Simulation summary

With SevenNet-l3i5 (machine-learned potential), we obtain for Mg4O8PbSn (space group F-43m) a transverse wave speed c_T in a polycrystalline solid of 3.046 km/s and a θ_D from the mean sound velocity of 443.0 K.
Calculations on GeMoSi5W2 (space group Cm) with PBE yield a D(E) averaged from about 0.4 eV below to about 0.4 eV above E_F of 0.158 states/eV per atom.
Calculations on Fe3Pt6Ni2Ag (space group C2/m) with PBE yield a D(E) averaged from about 0.4 eV below to about 0.4 eV above E_F of 0.911 states/eV per atom, a spin polarization near the Fermi level of -51.15 %, a maximum atom-resolved spin moment of 3.213 μB and an energy of mixing ΔE_mix (reference states: FePt2Ni and FePt2Ag, both in space group P4/mmm) of 13.38 meV atom⁻¹.
Calculations on the wurtzite CdSe(10-10) surface (space group P63mc) (film thickness 7.5 Å) with PBE+D4 yield a γ_surf of 0.38 J/m^2.
Calculations on the BaGa8Sc(010) surface (space group C2/m) (film thickness 9.2 Å) with PBEsol yield a D(E) averaged from about 0.2 eV below to about 0.2 eV above E_F of 0.339 states/eV per atom.
Calculations on the C2ScV(11-20) surface (space group R-3m) (film thickness 4.6 Å) with PBE yield a WF of 3.95 eV.
Calculations on N-phase NaNbO3 with PBE+D3(BJ) yield an ε_∞ (isotropic average) of 5.341, a n_avg (long-wavelength limit, mean over directions) of 2.311 and a birefringence (n_e − n_o) of -0.066.
Calculations on a (0001) surface slab of Te (roughly 14 angstroms thick) with PBEsol (remark: doubtful) yield a vertical distance between the top and bottom atoms of 11.32 Å.
Calculations on delafossite AgO2Rh (space group R-3m) with SCAN (remark: doubtful: it includes the strain energy of another functional's geometry) yield a formation energy from the elements of -0.80 eV per atom.
With PBEsol, we obtain for a two-dimensional structure of Al3BN4 an E_vac − E_CBM of 2.44 eV.
With PET-OMat-S (machine-learned potential), we obtain for Sb on the W site in ordered W0.5Mo0.5Se2 (space group P-3m1) (1/6 substitution) (remark: doubtful: it includes the strain energy of another functional's geometry) a substitutional energy of 4.02 eV.
With RPBE, we obtain for the zinc blende Si0.5Ge0.5(110) surface (7.9 Å film with H-terminated surfaces) an E_vac − E_CBM of 3.24 eV.